Calculations on the gas-phase dissociative ionization e⁻ + SO3 → SO2⁺ + O + 2 e⁻ with ωB97M-V//ωB97X-D3(BJ) (remark: not checked against measurements) yield a thermochemical threshold energy at 0 K of 15.80 eV.
Calculations on the reaction Cl* + H* → HCl(g) (recombinative desorption) at the two atoms of one dimer (Ge-Cl and Si-H) on otherwise H-terminated Ge(001)-(2×1) (2.56 nm² surface cell) with HSE06-D3(BJ)//r²SCAN+rVV10 with a ωB97M-V cluster correction (remark: not checked against measurements) yield a reaction energy (to the separated products) of 2.50 eV, a reaction energy (to the adsorbed products, before desorption) of 2.31 eV and a desorption energy of the gaseous product of 0.19 eV.